MgBeC2N4 (C222, no. 21) by PET-OMat-S (machine-learned potential) => BeCN2–MgCN2 mixing energy (I-4m2 endmembers as reference) -7.041 meV/atom
Mg3BeC4N8 (I222, no. 23) by PBEsol => BeCN2–MgCN2 mixing energy (I-4m2 endmembers as reference) -3.387 meV/atom